Computed values

[r2SCAN] Ti3Ir on top of Ge(111): interfacial energy = 0.13 J/m²
[r2SCAN] PdIn on top of InP(001): interfacial energy = 0.85 J/m²
[r2SCAN] YSi on Si(001), with segregated Au: interfacial energy = 0.66 J/m²
[r2SCAN] PtSn on top of Ge(110): interfacial energy = 0.51 J/m²
[r2SCAN] TiP on top of AlGaN2(000-1): interfacial energy = 0.16 J/m²
[r2SCAN] TiIr on top of GaN(000-1): interfacial energy = 0.09 J/m²
[r2SCAN] In on top of SiGe(001): interfacial energy = 0.50 J/m²
[r2SCAN] PdCoO2 on diamond(111): interfacial energy = 2.71 J/m²